DFT results

formula, symmetry, case, functional, remark, result
Na2ZrO3, "C2/m, no. 12", NM calculation, r2SCAN+U, -, calculated minimum direct band gap 5.06 eV
MoO3, R3, "temperature: 900, bands: hse06, carriers: electrons, doping: 19", r2SCAN's bands fitted to HSE06's (with spin-orbit coupling), -, Eg of the adopted band structure in HSE06 with spin-orbit interaction 3.36 eV
ZrV3O8, "Pc, no. 7", -, r2SCAN+U, -, average volume per atom 10.2 Å³ per atom
Sc4Se3S, "R-3m, no. 166", -, r2SCAN+rVV10, -, formation enthalpy -1.91 eV atom⁻¹
BaSrErSbO6, Cm, -, HSE06 hybrid DFT, 4f levels left out, calculated bandgap 5.62 eV
PbICl, "Pnma, no. 62", -, rev-vdW-DF2, -, density ρ 6.76 g/cc; energy above the convex hull of competing phases -2 meV per atom
wurtzite GaP, P63mc, -, TASK, -, calculated direct–fundamental bandgap difference (TASK) 0.00 eV
(NO)(PF6), "P2_1, no. 4", -, r2SCAN+rVV10, -, density ρ 2.82 g/cc; energy of cohesion 3.97 eV atom⁻¹